First-principles data

compound, functional, enthalpy of formation [eV/atom]
orthorhombic perovskite scandium orthoaluminate, r²SCAN, -3.6